## Ti6ZnSi [P-6m2]
HSE06 hybrid DFT results
formation energy from the elements: -0.3 eV/atom

## WCo2Ni [P4/mmm]
r2SCAN-L results
formation energy from the elements: 0.0 eV/atom

## NaLuP2O6 [R3]
WC results
formation energy from the elements: -2.3 eV/atom

## BaAgZnAl2 [Imm2]
BEEF-vdW results
formation energy from the elements: -0.2 eV/atom

## In2HfN3 [P-3m1]
r2SCAN meta-GGA results
remark: doubtful: two programs disagree under PBEsol
formation energy from the elements: -0.4 eV/atom

## rock-salt NaF [Fm-3m]
MS2 results
remark: doubtful: it includes the strain energy of another functional's geometry
formation energy from the elements: -2.7 eV/atom
experiment: formation enthalpy -573.6 kJ/mol, or -2.972 eV/atom (villiaumite, 298 K)

## GeSi2C2Sn [P3m1]
TPSS results
remark: doubtful: it includes the strain energy of another functional's geometry
formation energy from the elements: 0.4 eV/atom

## CuNbAl2 [P4/mmm]
DFT (PBEsol) results
formation energy from the elements: -0.4 eV/atom

## GaAlP2 [P-4m2]
DFT (PBEsol) results
formation energy from the elements: -0.5 eV/atom

## BaAuZn2Sn [I4mm]
SevenNet-l3i5 (machine-learned potential) results
formation energy from the elements: -0.5 eV/atom

## In2SbAs [I-42d]
PET-OMAD-S (machine-learned potential) results
formation energy from the elements: -0.1 eV/atom

## HfZr3C4 [Pm-3m]
HSE06 hybrid DFT results
remark: doubtful: it includes the strain energy of another functional's geometry
formation energy from the elements: -1.0 eV/atom

## PtPd2Ga [Fmmm]
HSE06 hybrid DFT results
formation energy from the elements: -0.6 eV/atom

## RbKScF5 [Pmmm]
TM results
formation energy from the elements: -3.4 eV/atom

## LaPbSbO6 [P312]
DFT (PBEsol) results
formation energy from the elements: -2.0 eV/atom

## Ga2Al2N3As [Pmm2]
LDA+SOC results
remark: doubtful: it includes the strain energy of another functional's geometry
formation energy from the elements: -0.8 eV/atom